- reaction Ru(dmbd)(CO)3* → Ru(CO)3* + dmbd* on Ru(0001) precovered with 3.8 NH per nm², 1.59 nm² cell, dmbd: 2,3-dimethylbutadiene: r²SCAN+rVV10//rev-vdW-DF2 (remark: the same calculation in rev-vdW-DF2 missed its lab check on clean surfaces' barriers; a lower path may have been missed; only an estimate, as no saddle converged) intrinsic activation energy of the surface step, from the adsorbed reactant 1.88 eV, transition-state energy referenced to the vapour-phase reactant -1.85 eV
- reaction Mo((CH3)3CN)2(N(CH3)2)2* → Mo(CH3C(CH2)(CH3)N)((CH3)3CN)(N(CH3)2)2* + H* on Mo(110) precovered with 4.6 O per nm², 1.75 nm² of surface per periodic cell: RPBE//rev-vdW-DF2 (remark: the reactant is unbound in this method, so this means little) intrinsic activation energy of the surface step, from the adsorbed reactant 1.34 eV
- surface reaction CH2CNC_ads → CH2C_ads + CN_ads over Rh(111): RPBE//rev-vdW-DF2 intrinsic activation energy of the surface step, from the adsorbed reactant 0.54 eV